(V_O + N) near the interface of amorphous SiO₂ with overlying monoclinic HfO₂(001), at a depth of 0.8 Å in monoclinic HfO₂ from interface 2; TASK (remark: one site in one model; includes a wider rearrangement of the stack; the same calculation in HSE06 missed its lab check); height of the +3/+2 charge-state transition level above the valence band maximum of monoclinic HfO₂ 1.16 eV; height of the +2/+1 charge-state transition level above the valence band maximum of monoclinic HfO₂ 1.68 eV